{"compound": "Ba16GeO17", "space_group": "P2_1/m", "method": "r2SCAN+rVV10", "calculated E_P at the smallest direct gap [eV]": 0.09}